Calculated properties

[DFT-PBEsol] GaMn6Si3Sn2 in Cmmm, external pressure of 16 GPa: longest Mn–X distance (X = first-shell neighbor) = 2.765 Å, volumetric change = -9.447 %
[DFT-r2SCAN] CoMn in Pmma: longest Mn–X distance (X = first-shell neighbor) = 2.463 Å
[DFT-r2SCAN] FeB-type BMn: longest Mn–X distance (X = first-shell neighbor) = 2.219 Å
[DFT-r2SCAN] MnPt5 in Cmmm, biaxial ε∥ = +2%, (010) plane: longest Mn–X distance (X = first-shell neighbor) = 2.820 Å, strain perpendicular to the (010) plane = -2.455 %
[DFT-HSE06] AlMnSn in Pnma, biaxial ε∥ = +0.8%, (001) plane: longest Mn–X distance (X = first-shell neighbor) = 3.285 Å, strain perpendicular to the (001) plane = -0.868 %
[DFT-PBEsol] Al4FeMn3 in P4/mmm, biaxial ε∥ = +1.5%, (110) plane (remark: doubtful): longest Mn–X distance (X = first-shell neighbor) = 3.178 Å